Simulation summary

Compound & System & Method & Remark & Result \\
\hline
unmodified copper (111) & ordered monolayer of the phosphonic acid C11H23O3P (R-PO(OH)2 → RPO3H* + ½ H2, R = undec-10-enyl) & optB88-vdW on rev-vdW-DF2 geometries & this kind of calculation missed its lab check & most favourable monolayer density in terms of energy per molecule (of 3.64, 4.55 and 5.21) 4.55 molecules/nm² \\
unmodified tungsten (110) & ordered monolayer of the alcohol C18H38O (R-OH → RO* + ½ H2, R = octadecyl) & rev-vdW-DF2 & this kind of calculation missed its lab check & most favourable monolayer density in terms of energy per molecule (of 3.54, 4.04 and 4.72) 3.54 molecules/nm² \\
bare Mo(110) & ordered monolayer of the phosphonic acid C10H6F17O3P (R-PO(OH)2 → RPO3H* + ½ H2, R = 1H,1H,2H,2H-perfluorodecyl) & optB88-vdW on rev-vdW-DF2 geometries & this kind of calculation missed its lab check & most favourable monolayer density in terms of energy per molecule (of 2.38, 2.86 and 3.58) 3.58 molecules/nm² \\
bare monoclinic WO3(001) & ordered monolayer of the thiol C8H18S (R-SH → RS* + H*, R = octyl, H* on a surface anion) & BEEF-vdW on rev-vdW-DF2 geometries & this kind of calculation missed its lab check; at one density or more, protons moved, so the layer isn't quite the equation's product & packing density with the lower energy per molecule (1.84 vs. 3.69) 3.69 molecules/nm² \\